First-principles data

According to PBEsol ΔSCF on r2SCAN+rVV10 geometries, an O atom (in C5HF6O2; bonded to C, and to Ga of the surface; one of 2 alike) of reacted hexafluoroacetylacetone (enol) (split into C5HF6O2 (on Ga) and H (on O)) on OH-terminated amorphous InGaZnO₄ (6.9 OH nm⁻²) (coverage 0.86 × 10¹⁴ cm⁻²) (remark: not checked against measurements; one small patch, and a learned potential made the glass; the surface is metastable, as it has a lower form; other products may be lower) has a core-level O 1s binding-energy shift (relative to O bonded to C in gaseous Hhfac) of -1.82 eV.
At the transition-state theory on rev-vdW-DF2//r2SCAN+rVV10 level, the reaction SiH3(NiPr2) → SiH2(NiPr2)* + H* (SiH3(NiPr2) = (diisopropylamino)silane) on Ru(0001) (clean surface) (1.01 nm² surface unit cell, gas-phase pressure of 10 Pa) (remark: this method missed its lab check on sticking probabilities; a lower, reacted state exists; an upper limit; no saddle was found; other bonds change too) shows a log10 of net reaction events per site per second at 150 °C, disregarding competing reactions of 4.3, a log10 of net reaction events per site per second at 250 °C, disregarding competing reactions of 4.3, a log10 of net reaction events per site per second at 350 °C, disregarding competing reactions of 4.3 and a log10 of net reaction events per site per second at 450 °C, disregarding competing reactions of 4.2.
At the DD-r2SCAN level, the S_Si defect in zincblende SiGe in F-43m (ordered-alloy cell, N↑ − N↓ equivalent to 1 μB with defect charge +1 and 0 μB with defect charge 0) shows an ε(+/0) − E_v of 0.73 eV and an E_c − ε(+/0) of 0.37 eV.
At the rev-vdW-DF2 level, the band of the antisymmetric C-H stretch of CH3 bonded to Si (2 modes per cell) at the reacting site after the step SiH3CH3(g) → SiH2CH3* + H* (at neighbouring atoms of two dimers in one row (bare Si and bare Ge)) on Si(001)-2×1 surface without adsorbates (simulation cell of 2.4 nm²) (remark: the product may have lower forms) shows a mean length of the bonds involved in the stretch of 1.103 Å.
At the HSE06 on r2SCAN geometries level, a Zn atom (bonded to 5 O and 1 H; to 6 O without the defect; 2.04 Å from the defect) at an O vacancy holding two H (charge 0; as two H on metals; the missing O was bonded to 1 Ga and 3 Zn; nearest metals Ga at 1.8 Å, Zn at 2.0 Å, Zn at 2.2 Å, Zn at 2.2 Å and Ga at 3.0 Å) in amorphous phase of In-Ga-Zn-O with 1:3:2 cation stoichiometry (remark: such values missed their lab check; a learned potential made the glass) shows a ⁶⁷Zn quadrupolar coupling constant C_Q of 11.8 MHz.
According to rev-vdW-DF2//r2SCAN+rVV10, the reaction [C5H7O2]* + MoOCl4 → Cl* + [C5H7O2]MoOCl3* at a full inhibitor layer of acetylacetone (enol) (bound by Hacac + OH* → C5H7O2* + H2O; 3.6 per nm²) on amorphous Al₂O₃ surface with an OH density of 7.2 nm⁻² (supercell area of 1.11 nm²) (remark: not checked against measurements; a higher saddle may lie on the way; an unconfirmed saddle; one patch of a glass that a learned potential made; the slab has a lower form) has a saddle-point energy relative to the isolated reactants of 2.37 eV.
At the r2SCAN on r2SCAN+rVV10 geometries level, a surface Mo atom (bonded to O and 10 Mo, and to C of the adsorbate; 1.0 Å below the adsorbate-free surface's top heavy atom) beside intact adsorbed tricarbonyl(2,3-dimethylbutadiene)ruthenium on p(2×1)-O/Mo(110) (0.5 ML, threefold hollow) (coverage 0.89 × 10¹⁴ cm⁻²) (remark: at best metastable, as a reacted form is lower) shows a Bader charge on Mo in the ground state of 0.71 e and a Bader charge of Mo with the core hole (hole charge included) of 0.25 e.
According to r2SCAN+rVV10 with HSE06 band edges, the Si_Mo defect in 2H-MoTe₂ in P6₃/mmc (remark: not converged with the cell's size; a charge may not be stable) has an ε(2+/+) − E_v of 0.13 eV and an E_c − ε(2+/+) of 1.06 eV.